compound  space group  case  functional  remark  E_surf [J m-2]
CaLa2Zn intermetallic  Immm, #71  (010) face, 10.8 Å slab  HSE03  doubtful: it includes the strain energy of another functional's geometry  0.6
Au2Al  Cmc21  (010) surface, 13.3 Å film  HISS  doubtful: it includes the strain energy of another functional's geometry  1.2
Ba4CaZn intermetallic  P4/mmm, #123  (110) face, 8.7 Å slab  vdW-DF2  doubtful: it includes the strain energy of another functional's geometry  0.3
yttrium palladium silicide (YPd2Si)  P6_3/mmc, #194  (10-10) face, 7.3 Å slab  r²SCAN  -  1.7
La3B2N4  Immm  (100) surface, 3.6 Å film  r²SCAN+SOC  -  1.0
Ir8Co intermetallic  I4/mmm, #139  (100) face, 8.0 Å slab  HSE  doubtful: it includes the strain energy of another functional's geometry  2.7
TiRhCoZn intermetallic  F-43m, #216  (110) face, 8.3 Å slab  HISS  doubtful: it includes the strain energy of another functional's geometry  2.6
zirconium palladium silicide (Zr2PdSi2)  Immm, #71  (100) face, 7.6 Å slab  GGA-PBEsol  -  2.3
CaCu2Al2 intermetallic  P4/nmm, #129  (100) face, 8.3 Å slab  LDA  doubtful: it includes the strain energy of another functional's geometry  1.2
yttrium rhodium antimonide (YRhSb)  F-43m, #216  (110) face, 6.9 Å slab  GGA-PBEsol  -  1.2
potassium sodium palladium selenide (KNaPdSe2)  Cmc2_1, #36  (110) face, 7.1 Å slab  r²SCAN  doubtful: it includes the strain energy of another functional's geometry  0.8
Cu3Al4 intermetallic  R-3m, #166  (11-20) face, 5.6 Å slab  optB88-vdW  doubtful: it includes the strain energy of another functional's geometry  1.3
SrCu3Ge2  C2/m  (100) surface, 7.1 Å film  r²SCAN+D3(BJ)+SOC  doubtful: it includes the strain energy of another functional's geometry  1.3
BaVF6  R-3  (11-20) surface, 3.7 Å film  GGA-PBEsol  -  0.2
Y2FeCo3 intermetallic  P6_3/mmc, #194  (10-10) face, 4.4 Å slab  SevenNet-l3i5 (machine-learned potential)  -  1.2
ordered Ba0.5Ca0.5  P4/nmm, #129  (001) face, 9.0 Å slab  LDA  doubtful: it includes the strain energy of another functional's geometry  0.7
YNiSn  P-62m  (10-10) surface, 12.5 Å film  GGA-PBEsol  -  1.5
LaRhNiAl2 intermetallic  P4/nmm, #129  (100) face, 8.5 Å slab  r²SCAN+rVV10  -  1.7
Sc3Ir2In3 intermetallic  P-62m, #189  (10-10) face, 6.4 Å slab  GGA-PBEsol  -  1.7
Hf2Au3Cu intermetallic  P4mm, #99  (110) face, 7.4 Å slab  GGA-PBEsol  -  1.4
Sc4PtIn3  P4/mmm  (110) surface, 4.6 Å film  MACE-MPA-0 (machine-learned potential)  -  0.9
Ti3Pd4In2 intermetallic  P-3m1, #164  (10-10) face, 7.7 Å slab  LDA  doubtful: it includes the strain energy of another functional's geometry  1.8
ytterbium nickel arsenide (YbNi4As2)  P4_2/mnm, #136  (001) face, 3.7 Å slab  HSE  doubtful: it includes the strain energy of another functional's geometry  1.4
ordered Rb0.2Na0.8I  C2/m, #12  (100) face, 13.4 Å slab  r²SCAN  -  0.2
ScAuAgGa intermetallic  F-43m, #216  (110) face, 6.9 Å slab  GGA-PBEsol  doubtful: the cells may differ in a second way, such as a distortion that only some of them made, so their differences needn't come from the stated change  1.2
HfPd8Al2 intermetallic  Immm, #71  (001) face, 18.2 Å slab  HSEsol  doubtful: it includes the strain energy of another functional's geometry  1.7
Ti6CoCu intermetallic  I4/mmm, #139  (100) face, 8.4 Å slab  HSE  doubtful: it includes the strain energy of another functional's geometry  1.9
Ga2SiS  I-42d  (110) surface, 5.9 Å film  PBEsol+D3(BJ)  doubtful: it includes the strain energy of another functional's geometry  1.0
CaAg3In intermetallic  I4mm, #107  (100) face, 4.1 Å slab  GGA-PBEsol  -  0.8
Ti3Pt2NiSi3  P3m1  (11-20) surface, 8.1 Å film  r²SCAN+rVV10  -  2.5
hafnium cobalt germanide (Hf2Co3Ge)  P6_3/mmc, #194  (10-10) face, 8.6 Å slab  GGA-PBEsol  -  2.7
potassium chromium disulfide  P-3m1, #164  (11-20) face, 5.4 Å slab  GGA-PBEsol  -  0.6